Calculated properties

Q: What does DD-PBE0 give for low-density amorphous InGaZnO4 (4.75 g/cm³) with one O atom replaced by N (oxygen site, original nearest neighbors: Zn 2.06 Å, In 2.07 Å, In 2.09 Å) (remark: a learned potential made the glass; not checked against measurements, and a related check on crystals missed; one site in one model)?
A: The trap depth Ec − Et (+/-) is 1.49 eV and the trap level Et − Ev (+/-) is 2.29 eV.